DFT results

tetragonal elemental tantalum (Ta) [P4₂/mnm, #136], migration of the H interstitial by RPBE on rescaled r2SCAN geometries (remark: the same calculation in r2SCAN missed its lab check on activation energies) => [001] migration barrier ΔE_mig without zero-point vibrational energy (ZPVE) 0.45 eV, diffusion barrier along [001] with r2SCAN zero-point correction 0.44 eV